First-principles data

transition-state theory on optB88-vdW//r2SCAN+rVV10 predicts that the reaction Mo(NtBu)2(NMe2)2 → Mo(NtBu)2(NMe2)* + NMe2* (Mo(NtBu)2(NMe2)2 = bis(tert-butylimido)bis(dimethylamido)molybdenum) at a full inhibitor layer of trimethoxy(propyl)silane (bound by Si(nPr)(OMe)3 → SiC5H13O2* + CH3O*; 1.7 per nm²) on bare TiN(100) surface (in-plane cell area 1.78 nm², pressure of the gas 10 Pa) (remark: not checked against measurements; its electronic state is in doubt; with estimated vibrations) has a decadic logarithm of the rate coefficient in s⁻¹ for reaction out of the adsorbed state at 250 °C of -12.0.

transition-state theory on ωB97M-V//r2SCAN+rVV10 gives the reaction HfCl4 → HfCl3* + Cl* at a full inhibitor layer of 2,2,6,6-tetramethyl-3,5-heptanedione (enol) (bound by Hthd + OH* → C11H19O2* + H2O; 1.7 per nm²) on a-HfO₂ with an OH site density of 6.7 sites/nm² (in-plane cell area 1.19 nm², pressure of the gas 10 Pa) (remark: not checked against measurements; from a constrained structure, not a true saddle; one patch of a glass that a learned potential made; the top may be a constrained point on the way into the layer; with estimated vibrations) a decadic logarithm of the rate coefficient in s⁻¹ for reaction out of the adsorbed state at 250 °C of 1.2.